DFT results

With rev-vdW-DF2, we obtain for chd (1,3-cyclohexadiene) adsorbed on Ru(0001) (1.02 nm² cell, chd: 1,3-cyclohexadiene) (remark: not checked against measurements; a forced packing, past saturation) an average chemisorption or physisorption energy per adsorbate at 3.9 per nm², negative if bound of -1.22 eV and an average chemisorption or physisorption energy per adsorbate at 4.9 per nm², negative if bound of -0.36 eV. With r2SCAN+rVV10//rev-vdW-DF2, we obtain for an adlayer of C6H6 on W(110) (1.78 nm² cell) (remark: not checked against measurements; a forced packing, past saturation) an average chemisorption or physisorption energy per adsorbate at 3.9 per nm², negative if bound of -1.35 eV. With RPBE//rev-vdW-DF2, we obtain for NO adlayer on Si-terminated TiSi₂ (C54) (111) (surface cell area 1.36 nm²) (remark: not checked against measurements; at best metastable in rev-vdW-DF2; lies above a mixture of thinner and denser layers in rev-vdW-DF2) an average chemisorption or physisorption energy per adsorbate at 5.9 per nm², negative if bound of -1.36 eV. Calculations on NO* on Co/Si-terminated CoSi₂(110) (surface cell area 1.21 nm²) with optB88-vdW//rev-vdW-DF2 (remark: not checked against measurements; the surface itself rearranges; at best metastable in rev-vdW-DF2; a forced packing, past saturation) yield an average chemisorption or physisorption energy per adsorbate at 13.2 per nm², negative if bound of -1.37 eV. With rev-vdW-DF2, we obtain for a layer of adsorbed NO on aluminum-terminated RuAl (100) (surface cell area 1.07 nm²) (remark: not checked against measurements; the surface itself rearranges; at best metastable in rev-vdW-DF2) an average chemisorption or physisorption energy per adsorbate at 9.3 per nm², negative if bound of -2.92 eV, an average chemisorption or physisorption energy per adsorbate at 10.2 per nm², negative if bound of -2.73 eV and an average chemisorption or physisorption energy per adsorbate at 11.2 per nm², negative if bound of -2.55 eV. With r2SCAN+rVV10//rev-vdW-DF2, we obtain for CH₃* on Al/Ni-terminated NiAl(110) (surface cell area 0.94 nm²) (remark: not checked against measurements; lies above a mixture of thinner and denser layers in rev-vdW-DF2) an average chemisorption or physisorption energy per adsorbate at 3.2 per nm², negative if bound of -1.66 eV, an average chemisorption or physisorption energy per adsorbate at 5.3 per nm², negative if bound of -1.67 eV and an average chemisorption or physisorption energy per adsorbate at 6.4 per nm², negative if bound of -1.67 eV. Calculations on CO* on Pt(111) (surface cell area 1.29 nm²) with r2SCAN+rVV10//rev-vdW-DF2 (remark: the surface itself rearranges; a forced packing, past saturation) yield an average chemisorption or physisorption energy per adsorbate at 15.5 per nm², negative if bound of -1.08 eV. With RPBE//rev-vdW-DF2, we obtain for an adlayer of NH3 on Sc/Si-terminated ScSi(010) (axes c < a < b) (1.16 nm² cell) (remark: not checked against measurements) an average chemisorption or physisorption energy per adsorbate at 0.9 per nm², negative if bound of -0.64 eV and an average chemisorption or physisorption energy per adsorbate at 3.4 per nm², negative if bound of -0.61 eV. With r2SCAN+rVV10//rev-vdW-DF2, we obtain for an adlayer of NH3 on Hf/N-terminated HfN(100) (1.03 nm² cell) (remark: not checked against measurements; the program warned about an electronic state) an average chemisorption or physisorption energy per adsorbate at 6.8 per nm², negative if bound of -1.10 eV, an average chemisorption or physisorption energy per adsorbate at 7.8 per nm², negative if bound of -1.06 eV, an average chemisorption or physisorption energy per adsorbate at 8.8 per nm², negative if bound of -0.98 eV and an average chemisorption or physisorption energy per adsorbate at 9.7 per nm², negative if bound of -0.90 eV. Calculations on C₆H₆(ads) on RuSi(110) (CsCl structure type), mixed Ru–Si termination (surface cell area 1.7 nm²) with r2SCAN+rVV10//rev-vdW-DF2 (remark: not checked against measurements) yield an average chemisorption or physisorption energy per adsorbate at 0.6 per nm², negative if bound of -0.80 eV and an average chemisorption or physisorption energy per adsorbate at 1.2 per nm², negative if bound of -0.71 eV. With rev-vdW-DF2, we obtain for NO* on N/Ti-terminated TiN(100) (surface cell area 1.07 nm²) (remark: not checked against measurements; the surface itself rearranges) an average chemisorption or physisorption energy per adsorbate at 13.0 per nm², negative if bound of -1.54 eV and an average chemisorption or physisorption energy per adsorbate at 14.9 per nm², negative if bound of -1.43 eV. Calculations on AlCl* on Al/Co-terminated CoAl(110) (surface cell area 0.91 nm²) with optB88-vdW//rev-vdW-DF2 (remark: not checked against measurements) yield an average chemisorption or physisorption energy per adsorbate at 1.1 per nm², negative if bound of -2.92 eV, an average chemisorption or physisorption energy per adsorbate at 6.6 per nm², negative if bound of -3.02 eV, an average chemisorption or physisorption energy per adsorbate at 7.7 per nm², negative if bound of -3.01 eV, an average chemisorption or physisorption energy per adsorbate at 8.8 per nm², negative if bound of -2.90 eV and an average chemisorption or physisorption energy per adsorbate at 9.9 per nm², negative if bound of -2.63 eV. With RPBE//rev-vdW-DF2, we obtain for an adlayer of AlF on Al/Rh-terminated RhAl(110) (1.01 nm² cell) (remark: not checked against measurements) an average chemisorption or physisorption energy per adsorbate at 1.0 per nm², negative if bound of -2.60 eV, an average chemisorption or physisorption energy per adsorbate at 4.0 per nm², negative if bound of -2.60 eV, an average chemisorption or physisorption energy per adsorbate at 5.9 per nm², negative if bound of -2.49 eV, an average chemisorption or physisorption energy per adsorbate at 7.9 per nm², negative if bound of -2.42 eV, an average chemisorption or physisorption energy per adsorbate at 9.9 per nm², negative if bound of -2.27 eV and an average chemisorption or physisorption energy per adsorbate at 10.9 per nm², negative if bound of -2.14 eV. Calculations on CO* on Mo(110) (surface cell area 1.12 nm²) with optB88-vdW//rev-vdW-DF2 (remark: a forced packing, past saturation) yield an average chemisorption or physisorption energy per adsorbate at 17.8 per nm², negative if bound of -0.91 eV. Calculations on an adlayer of PF₃ on Si-terminated PtSi(011) (axes b < a < c) (surface cell area 1.58 nm²) with r2SCAN+rVV10//rev-vdW-DF2 (remark: not checked against measurements) yield an average chemisorption or physisorption energy per adsorbate at 0.6 per nm², negative if bound of -0.71 eV and an average chemisorption or physisorption energy per adsorbate at 5.1 per nm², negative if bound of -0.87 eV. With RPBE//rev-vdW-DF2, we obtain for the C₆H₆ adlayer on the Mo/N-terminated β-Mo₂N(001) surface (surface cell area 1.62 nm²) (remark: not checked against measurements) an average chemisorption or physisorption energy per adsorbate at 0.6 per nm², negative if bound of -0.94 eV, an average chemisorption or physisorption energy per adsorbate at 1.2 per nm², negative if bound of -0.88 eV, an average chemisorption or physisorption energy per adsorbate at 1.9 per nm², negative if bound of -0.78 eV and an average chemisorption or physisorption energy per adsorbate at 2.5 per nm², negative if bound of -0.33 eV. Calculations on CO* on Ni(111) (surface cell area 0.85 nm²) with rev-vdW-DF2 (remark: not checked against measurements; the surface itself rearranges; a forced packing, past saturation) yield an average chemisorption or physisorption energy per adsorbate at 16.5 per nm², negative if bound of -1.13 eV. Calculations on a layer of adsorbed CO on Si-terminated hexagonal MoSi₂(101̄1) (surface cell area 1.07 nm²) with r2SCAN+rVV10//rev-vdW-DF2 (remark: not checked against measurements) yield an average chemisorption or physisorption energy per adsorbate at 0.9 per nm², negative if bound of -1.45 eV, an average chemisorption or physisorption energy per adsorbate at 3.7 per nm², negative if bound of -1.22 eV, an average chemisorption or physisorption energy per adsorbate at 5.6 per nm², negative if bound of -1.09 eV, an average chemisorption or physisorption energy per adsorbate at 7.5 per nm², negative if bound of -0.98 eV and an average chemisorption or physisorption energy per adsorbate at 9.4 per nm², negative if bound of -0.87 eV. Calculations on an adlayer of NO on Ni/Si-terminated NiSi(010) (axes b < a < c) (1.16 nm² cell) with r2SCAN+rVV10//rev-vdW-DF2 (remark: not checked against measurements; the surface itself rearranges; at best metastable in rev-vdW-DF2; a forced packing, past saturation) yield an average chemisorption or physisorption energy per adsorbate at 14.7 per nm², negative if bound of -1.32 eV. Calculations on an adlayer of PF₃ on silicon-terminated RhSi (011) of MnP prototype (lattice constants b < a < c) (surface cell area 1.58 nm²) with optB88-vdW//rev-vdW-DF2 (remark: not checked against measurements) yield an average chemisorption or physisorption energy per adsorbate at 4.4 per nm², negative if bound of -1.08 eV and an average chemisorption or physisorption energy per adsorbate at 5.1 per nm², negative if bound of -1.04 eV. With r2SCAN+rVV10//rev-vdW-DF2, we obtain for AlF* on Rh(111) (surface cell area 1.01 nm²) (remark: not checked against measurements; lies above a mixture of thinner and denser layers in rev-vdW-DF2; the slab's lower magnetic state isn't used) an average chemisorption or physisorption energy per adsorbate at 4.0 per nm², negative if bound of -4.13 eV, an average chemisorption or physisorption energy per adsorbate at 6.0 per nm², negative if bound of -4.06 eV and an average chemisorption or physisorption energy per adsorbate at 9.9 per nm², negative if bound of -4.11 eV. Calculations on a layer of adsorbed CH₃ on silicon-terminated NiSi₂ (111) (surface cell area 1.15 nm²) with rev-vdW-DF2 (remark: not checked against measurements; may be far too high, as forms that rebuild the surface were set aside) yield an average chemisorption or physisorption energy per adsorbate at 10.4 per nm², negative if bound of -1.99 eV. Calculations on AlCl* on Al/Ir-terminated IrAl(110) (surface cell area 1.02 nm²) with rev-vdW-DF2 (remark: not checked against measurements; the surface itself rearranges; a forced packing, past saturation) yield an average chemisorption or physisorption energy per adsorbate at 10.8 per nm², negative if bound of -2.38 eV. Calculations on a layer of adsorbed NH₃ on silicon-terminated TaSi₂ (101̄2) (surface cell area 1.53 nm²) with rev-vdW-DF2 (remark: not checked against measurements) yield an average chemisorption or physisorption energy per adsorbate at 0.7 per nm², negative if bound of -0.89 eV, an average chemisorption or physisorption energy per adsorbate at 2.6 per nm², negative if bound of -0.70 eV, an average chemisorption or physisorption energy per adsorbate at 3.9 per nm², negative if bound of -0.59 eV, an average chemisorption or physisorption energy per adsorbate at 4.6 per nm², negative if bound of -0.52 eV and an average chemisorption or physisorption energy per adsorbate at 5.2 per nm², negative if bound of -0.45 eV.